DFT results

crystal, system, functional, remark, "cation layer 1–2 spacing (surface layer = 1, avg. of both sides) [Å]", "cation layer 2–3 spacing (surface layer = 1, avg. of both sides) [Å]", "cation layer 3–4 spacing (surface layer = 1, avg. of both sides) [Å]"
free-standing (001) slab of tetragonal (P42/nmc) HfO2 with 6 cation layers, "orientation given for a 3.6 × 3.6 × 5.2 Å bulk cell, 1 × 2 nitrogen atoms replacing 1 × 3 oxygen atoms per 25 Å² cell on each face", r2SCAN+rVV10, "not checked against measurements; the film left that phase as it relaxed, and what it became depends on the search", 2.453, 2.583, 2.614